{"formula": "CdAl2SeTe3", "sg": "P1", "case": "uniaxial strain ε = -1.5% along [010]", "xc": "DD-RSH-CAM", "computed bandgap [eV]": 2.8}
{"formula": "Ba2AuN", "sg": "R-3m", "case": "on the lattice of Sr2AuN", "xc": "DFT-HSE06", "computed bandgap [eV]": 0.8}
{"formula": "TaNb5S6", "sg": "P-31m", "case": "(0001) plane strained biaxially by +3%, remaining dimensions unchanged", "xc": "DFT-HSE06", "computed bandgap [eV]": 0.0}
{"formula": "Ag2NaAsSe4", "sg": "I-4", "case": "constrained to the Ag2CuAsSe4 lattice", "xc": "DFT-HSE06", "computed bandgap [eV]": 1.4}
{"formula": "Te2SeSO8", "sg": "Cm", "case": "under biaxial strain of +3% in the (010) plane", "xc": "DFT-HSE06", "computed bandgap [eV]": 4.3}
{"formula": "Cs2AgBiBr6", "sg": "Fm-3m", "xc": "DFT-r2SCAN", "computed bandgap [eV]": 1.7, "observed": "band gap 2.19 eV (elpasolite (double perovskite), powder, indirect)"}
{"formula": "LiNaAlGaS4", "sg": "I-4", "xc": "evGW@r2SCAN", "computed bandgap [eV]": 5.8}
{"formula": "MgLa2SiO6", "sg": "R-3", "xc": "DFT-HSE06", "computed bandgap [eV]": 5.4}
{"formula": "YInGa2N4", "sg": "I-4", "case": "(001) plane strained biaxially by -3.6%, remaining dimensions unchanged", "xc": "WC", "computed bandgap [eV]": 1.7}
{"formula": "Zr3V3SiAs2", "sg": "P-62m", "xc": "DFT-HSE06", "computed bandgap [eV]": 0.0}
{"formula": "Sr3Al2As4", "sg": "C2/c", "case": "under biaxial strain of +1.5% in the (100) plane", "xc": "r2SCAN+D3(BJ)", "computed bandgap [eV]": 1.6}
{"formula": "magnesium hexafluorostannate", "sg": "R-3", "xc": "DFT-HSE06", "computed bandgap [eV]": 7.7}
{"formula": "W7Ge", "sg": "Pm-3", "case": "on the lattice of V7Ge", "xc": "OFR2", "computed bandgap [eV]": 0.0}
{"formula": "Rb4PdPtH4", "sg": "Cmmm", "xc": "r2SCAN+SOC", "computed bandgap [eV]": 1.2}
{"formula": "LaLiSTe", "sg": "R-3m", "xc": "HSE12s", "computed bandgap [eV]": 2.8}
{"formula": "Al4Se3S3", "sg": "Cm", "xc": "PBEsol+D3", "computed bandgap [eV]": 1.5}
{"formula": "Au3As", "sg": "Pm-3m", "xc": "DFT (LDA)", "computed bandgap [eV]": 0.2}
{"formula": "Zr6Ta3Ir2Rh", "sg": "Cmmm", "case": "under biaxial strain of +0.75% in the (100) plane", "xc": "DFT-r2SCAN", "computed bandgap [eV]": 0.0}
{"formula": "K2AcLaO4", "sg": "P2/m", "xc": "DFT-HSE06", "computed bandgap [eV]": 4.8}
{"formula": "germanium diselenide", "sg": "P3121", "xc": "DFT-HSE06", "computed bandgap [eV]": 2.1, "observed": "GeSe2 (amorphous): optical gap 2.25 eV"}
{"formula": "hexagonal InGaO3", "sg": "P63/mmc", "case": "[0001], [11-20] shear strain component = +2.25%", "xc": "DFT-HSE06", "computed bandgap [eV]": 3.3, "observed": "unstrained InGaO3 (β-Ga2O3 type, C2/m): band gap 3.3 eV (approximate)"}
{"formula": "YIn2GaN4", "sg": "Pm", "xc": "M11", "computed bandgap [eV]": 6.9}
{"formula": "Hf2Sn", "sg": "Fmmm", "xc": "DFT-HSE06", "computed bandgap [eV]": 0.0}
{"formula": "Rb2NaKH4", "sg": "Cmmm", "xc": "DFT-HSE06", "computed bandgap [eV]": 3.6}
{"formula": "BaPbLu4O8", "sg": "Amm2", "xc": "r2SCAN+rVV10", "computed bandgap [eV]": 3.1}
{"formula": "MgCd2WO6", "sg": "R3", "xc": "QSGW", "computed bandgap [eV]": 4.8}
{"formula": "Ag6TeO6", "sg": "R-3", "xc": "DFT-HSE06", "computed bandgap [eV]": 1.2}
{"formula": "Mg4Bi2AsPO12", "sg": "Amm2", "xc": "r2SCAN+D3(BJ)", "computed bandgap [eV]": 4.2}
{"formula": "BaSrMnWO6", "sg": "F-43m", "xc": "DFT-r2SCAN", "computed bandgap [eV]": 0.7}
{"formula": "CaMg2Al2", "sg": "I4/mmm", "xc": "DFT-r2SCAN", "computed bandgap [eV]": 0.0}
{"formula": "cubic rubidium magnesium chloride", "case": "under biaxial strain of -1% in the (110) plane", "xc": "DFT-HSE06", "computed bandgap [eV]": 5.7}
{"formula": "Al6N5P", "sg": "P31m", "case": "+1.2% biaxial strain in the (0001) plane", "xc": "DD-PBE0", "computed bandgap [eV]": 4.4}